First-principles data

Within r²SCAN, a carbon dopant on a nitrogen site (site 2 of 6) in Ga5InN6 (space group P3m1, no. 156) (16.7% C) (remark: doubtful) is found to have a net spin magnetisation per cell of 0.148 Bohr magnetons and a largest on-site spin moment of 0.046 Bohr magnetons.
Within PBEsol, GeSnSSe (11-20) (space group R3m, no. 160) (4.0 Å film) is found to have an E_vac − E_CBM of 3.77 eV.
Within r²SCAN, PdPt3Si2 (space group C222, no. 21) is found to have a N(E) within ~0.4 eV of EF of 0.286 states/eV per atom.
Within PBEsol, V2Nb3N5 (space group Amm2, no. 38) is found to have a ΔEf of -1.32 eV per atom.
AlInPSb (space group Pm, no. 6) was studied in HSE06, where its calculated band gap equals 0.66 eV.
Within PBE, a neutral vacant indium site in Al2GaInO6 (space group R3, no. 146) (40-atom cell, from the pure elements) is found to have a formation energy E_f of 7.49 eV.
Within LAK, Ir2CaSrO6 (space group Amm2, no. 38) (remark: doubtful) is found to have a mean atomic volume of 12.3 Å³/atom.
wurtzite GaAs (10-10) (space group P63mc, no. 186) (13.8 Å film) was studied in Tersoff (force field), where its surface energy γ equals 0.80 J/m². Experimentally, GaAs (zinc-blende, F-43m) has a surface energy of 0.86 J/m² ((110) face).